First-principles data

1. Au adatom on free-standing 1L 1H-MoS$_2$ with one top-face S atom exchanged for O, adsorbed from below: r²SCAN+rVV10 Q$_B$(Au) -0.06 e, Hirshfeld magnetic moment of Au 0.65 Bohr magnetons, total magnetic moment 1 Bohr magnetons, shortest Au–S interatomic distance 2.31 Å
2. Al$_3$Sc (scandium trialuminide) [Pm-3m], point defect Au$_{Al}$: r2SCAN meta-GGA net Bader charge of gold -2.21 e, local magnetic moment on Au 0.0 Bohr magnetons, Ω$_{rel}$ 0.8 Å³, d$_{min}$(Au-Al) 2.85 Å, d$_{min}$(Au-Sc) 2.95 Å